DFT results

| Compound | Space group | Case | Method | Remark | Result |
|---|---|---|---|---|---|
| NbTi5C6 (niobium titanium carbide) | P-3m1 | neutral missing carbon atom (v_C) (site 1 of 3), periodic cell with 48 atoms | r2SCAN meta-GGA | - | mean outward displacement of first-shell atoms from the defect site 0.083 Å; largest host-atom relaxation distance 0.086 Å |
| intermetallic Rh7Ni | Fm-3m | zinc at the nickel position (Zn_Ni), sublattice concentration 1/4 | HSE06 hybrid DFT | - | density of states within about 0.4 eV of the Fermi energy 0.756 states/eV per atom; spin polarisation near the Fermi level -10.58 %; total magnetization of the cell 9.318 Bohr magnetons; maximum local spin moment 1.352 Bohr magnetons |
| intermetallic Ni7Zn3 | C2/m | - | SevenNet-0 (machine-learned potential) | - | G_Hill 61.02 GPa; polycrystalline Young's modulus (Hill) 165.4 GPa; νH 0.356; speed of sound (longitudinal, polycrystalline) 5.573 km s⁻¹; shear sound speed (polycrystalline) 2.638 km s⁻¹; ΘD (elastic) 391.6 K |
| Zn8SSe7 | R3m | neutral sulfur-on-selenium antisite defect (S_Se) (site 7 of 7), 48-atom host supercell, chemical potentials taken from the elemental phases | SevenNet-0+D3(BJ) (machine-learned potential) | - | formation enthalpy -0.33 eV |
| ZnCd2SSe2 | P3m1 | neutral missing cadmium atom (v_Cd) (site 2 of 4), periodic cell with 36 atoms | r2SCAN meta-GGA | - | mean outward displacement of first-shell atoms from the defect site -0.081 Å; largest host-atom relaxation distance 0.144 Å |
| Mg2Sc2Pt3 | R-3m | (11-20) surface, 9.1 Å film | r2SCAN meta-GGA | - | density of states within about 0.2 eV of the Fermi energy 0.527 states/eV per atom |
| cubic perovskite EuLiH3 | - | aluminum at the lithium position (Al_Li), sublattice concentration 1/7 | DFT (PBEsol) | - | density of states within about 0.4 eV of the Fermi energy 0.225 states/eV per atom; spin polarisation near the Fermi level 80.06 %; total magnetization of the cell 50.66 Bohr magnetons; maximum local spin moment 6.817 Bohr magnetons |
| NaPrTiO4 | P4/nmm | (100) surface, 3.7 Å film | HSE06 hybrid DFT | - | maximum local spin moment 1.869 Bohr magnetons |
| AlGaPAs (11-20) surface | P3m1 | d_slab = 3.9 Å | evGW0@r²SCAN | - | theoretical band-gap energy 3.83 eV |
| Ba3Sc2BiO9 (barium scandium bismuth oxide) | P-3m1 | neutral scandium-on-barium antisite defect (Sc_Ba) (site 1 of 2), periodic cell with 30 atoms | r2SCAN meta-GGA | - | density of states within about 0.4 eV of the Fermi energy 0.461 states/eV per atom |
| Ni4TiZrHfAsP3 | Pm | - | SevenNet-0 (machine-learned potential) | - | shear sound speed (polycrystalline) 2.778 km s⁻¹; ΘD (elastic) 379.3 K |
| Cu2Al5 | - | (101) film, about 8 Å thick | AM05 | - | E_vac − EF 3.85 eV |
| HfZrTaSe6 (hafnium zirconium tantalum selenide) | P3m1 | tellurium at the selenium position (Te_Se) (site 2 of 6), sublattice concentration 1/24 | r2SCAN meta-GGA | - | density of states within about 0.4 eV of the Fermi energy 0.272 states/eV per atom |
| CsCuSe | Cmcm | neutral Cs interstitial, 36-atom cell, from the pure elements | r²SCAN+D4 | doubtful: it includes the strain energy of another functional's geometry | formation enthalpy 0.93 eV |
| Be3Mn4Si3O12S | P-43n | - | HISS | not the ground state | total magnetic moment per atom 0.87 μB per atom |
| intermetallic CrCu8 | I4/mmm | - | OFR2 | doubtful: it includes the strain energy of another functional's geometry | enthalpy of formation 0.10 eV per atom |